Au2NV (Pm) / r²SCAN / density ρ 14.56 g/cm^3 / E_hull (compound itself excluded from the hull) 54 meV atom⁻¹ / crystal binding energy relative to isolated atoms 4.70 eV per atom / D(EF) 0.22 per eV per atom